Task: estimate the RPBE//r²SCAN+rVV10 result for the reaction O-La(iPrCp)2* + O3 → O-La(iPrCp)(iPrCpO3)* (oxidant's insertion; following O-H* + La(iPrCp)3 → O-La(iPrCp)2* + iPrCpH; the grafted La is bonded to two O and two OH of the surface) on alpha-cristobalite SiO2 (101) surface, single silanol coverage 4.9 /nm² (1.63 nm² supercell) (remark: not checked against measurements; a barrierless path may exist; a higher saddle may lie on the way; one determinant describes ozone poorly; the reference surface relaxed to a lower form).
Answer: energy of the transition state above the separated reactants 0.58 eV